Simulation summary

rev-vdW-DF2//r²SCAN+rVV10 run on TiN(111), with a full layer of F in the places of the next N, reaction F* + Hf(NEtMe)4 → NEtMe* + HfF(NEtMe)3 (Hf(NEtMe)4 = tetrakis(ethylmethylamido)hafnium), 0.93 nm² cell (remark: not checked against measurements) finished: reaction energy to the adsorbed products, relative to the separated reactants = -0.10 eV, reaction energy from the separated reactants to the separated products = 0.56 eV, desorption energy E_des of the gas-phase product = 0.65 eV